We ran r2SCAN meta-GGA on orthorhombic ordered Rb₀.₅K₀.₅O [Aem2] (1/1 SL) and found that its mean electron effective mass is 1.01 m_e.